DFT results

- Ce₂N₅PSr (space group I4/mcm): r2SCAN elastic constant C11 261 GPa, elastic constant C12 88.4 GPa, elastic constant C13 104 GPa, elastic constant C33 308 GPa, elastic constant C44 104 GPa, elastic constant C66 57.9 GPa